Q: What does PBEsol give for orthorhombic Ga3Zn2Mg (#65)?
A: The density of states within about 0.2 eV of the Fermi energy is 0.346 states/eV per atom.

Task: estimate the r²SCAN result for CoPt2Cu (Pmmm).
Answer: density of states within about 0.2 eV of the Fermi energy 0.572 states/eV per atom, mean carrier speed at the Fermi energy 5.092 10⁵ m/s, spin polarization near E_F -43.59 %, isotropic shear modulus μ (Hill approximation) 83.65 GPa, VRH-averaged elastic modulus E 222.4 GPa and maximum site-projected spin moment 2.246 μ_B

Q: What does r2SCAN+D3(BJ) give for monoclinic NbTeS4 (#12)?
A: The Nb–neighbour distance averaged over the 2 closest atoms is 2.478 Å.

Task: estimate the HSE06 result for tetragonal InNaRb2F6 (#87).
Answer: calculated energy band gap 7.69 eV

Task: estimate the SevenNet-0 (machine-learned potential) result for monoclinic RhBa4AsBrCl (#10) (uniaxially strained by -1% along [010]).
Answer: average volume per atom 36.6 Å^3/atom

Task: estimate the MACE-MPA-0 (machine-learned potential) result for tetragonal Cu2SmGe2 (#139) (remark: not the ground state).
Answer: average volume per atom 17.5 Å^3/atom

Q: What does SevenNet-l3i5+D3(BJ) (machine-learned potential) give for CdCl2-type magnesium chloride (applied [1-100]–[11-20] shear of +1.8%)?
A: The lowest optical phonon frequency at Γ (imaginary shown as negative) is 151.8 1/cm.

Q: What does PBEsol give for tetragonal MgPdYGe2 (#119)?
A: The E_f is -0.76 eV/atom.

Q: What does LDA give for CaZn2O3 (P31m)?
A: The electron effective mass m* is 0.24 mₑ.

Task: estimate the r2SCAN0 result for wurtzite-derived MoZn3N4 ((001)-plane biaxial strain: -3%, cell clamped out of plane).
Answer: calculated energy band gap 4.25 eV

Q: What does r2SCAN+D3(BJ) give for tetragonal Li4LuLa3O4 (#107)?
A: The average volume per atom is 23.3 Å^3/atom.

Q: What does LDA give for cubic GaAg3 (#221) (+1.6% equibiaxial strain in (111))?
A: The lowest optical phonon frequency at Γ (imaginary shown as negative) is 83.05 1/cm.